DFT results

formula & symmetry & functional & theoretical band gap [eV] \\
\hline
Ca$_2$Cu$_5$Co$_4$AuGe$_4$O$_{24}$ & P2/m & HSE06 & 1.45 \\
Ga2Sb2S & P-6m2 & rev-vdW-DF2 & 0.00 \\
Fr$_4$SrCdPo$_4$ & I222 & HSE06 & 1.80 \\
Fe3ScO6 & R-3 & HSE06 & 3.46 \\
Sr3PbSe4 & Pm-3m & HSE06 & 1.79 \\
AgPdNbO$_4$ & Cc & r2SCAN & 0.00 \\
LiScGeS$_4$ & Pnma & r2SCAN+rVV10 & 1.57 \\
Zn$_2$Al$_2$O$_5$ & P-4m2 & r2SCAN & 1.79 \\
Mn$_2$Pd$_4$As & P-4m2 & r2SCAN & 0.00 \\
Cd$_2$BeTe$_3$ & Cc & r2SCAN+rVV10 & 1.87 \\
SrCaAlNbO$_6$ & R3 & HSE06 & 4.82 \\
Ca$_2$ZrS$_4$ & Cmmm & HSE06 & 2.43 \\
Fe$_3$Ga$_5$O$_{12}$ & Pm & HSE06 & 3.78 \\
Ni$_2$WO$_5$ & P2$_1$/c & r2SCAN+U & 2.08 \\
SbS$_2$F$_6$ & P-1 & HSE06 & 3.25 \\
Ag$_2$HgZnBr$_4$ & I-42m & GW (G0W0@HSE06) & 3.04 \\